Simulation summary

Task: estimate the MACE-MPA-0 (machine-learned potential) result for CoNi2Cu2 [Imm2, No. 44].
Answer: ΔHf 0.07 eV atom⁻¹

Task: estimate the r²SCAN result for CdSn4Se5 [R-3m, No. 166].
Answer: ΔHf -0.45 eV atom⁻¹

Task: estimate the GGA-PBEsol result for MgNiAg4Si2S8 [Amm2, No. 38].
Answer: ΔHf -0.48 eV atom⁻¹

Task: estimate the r²SCAN result for Al2Co5Ni [I4/mmm] (remark: doubtful: it includes the strain energy of another functional's geometry).
Answer: ΔHf -0.21 eV atom⁻¹

Q: What does HSE give for Sr2Pd3ZnGa4 [P-4m2, No. 115]?
A: The ΔHf is -0.69 eV atom⁻¹.

Task: estimate the LDA result for PdAuIn [Imma, No. 74] (remark: doubtful: it includes the strain energy of another functional's geometry).
Answer: ΔHf -0.27 eV atom⁻¹

Q: What does PET-MAD-S 1.6 (machine-learned potential) give for La3Te4 [R-3m, No. 166] (remark: doubtful: it includes the strain energy of another functional's geometry)?
A: The ΔHf is -1.82 eV atom⁻¹.

Q: What does r²SCAN give for Pt3NiGe4 [Pm, No. 6]?
A: The ΔHf is -0.42 eV atom⁻¹.

Task: estimate the HSE result for Ni2CuTi5 [Imm2, No. 44].
Answer: ΔHf -0.03 eV atom⁻¹

Q: What does GGA-PBEsol give for Nb4Fe5Ge [P4/mmm]?
A: The ΔHf is -0.12 eV atom⁻¹.

Task: estimate the rev-vdW-DF2 result for Sn3Cl4Br2 [P-3m1, No. 164].
Answer: ΔHf -1.09 eV atom⁻¹

Q: What does rSCAN give for ordered Sr0.5Ca0.5CuAs [P-3m1, No. 164] (remark: doubtful: it includes the strain energy of another functional's geometry)?
A: The ΔHf is -0.93 eV atom⁻¹.

Task: estimate the GGA-PBEsol result for Li2SiWO6 [R3, No. 146].
Answer: ΔHf -2.37 eV atom⁻¹

Q: What does HSE give for SrSnS3 [Cmcm, No. 63]?
A: The ΔHf is -1.14 eV atom⁻¹.

Task: estimate the HSE result for AgPSe [Pnma, No. 62] (remark: doubtful: it includes the strain energy of another functional's geometry).
Answer: ΔHf -0.10 eV atom⁻¹

Q: What does MACE-MPA-0 (machine-learned potential) give for VMoB3 [Amm2, No. 38] (Amm2 configuration, 39% heteroatomic pairs)?
A: The ΔHf is -0.59 eV atom⁻¹.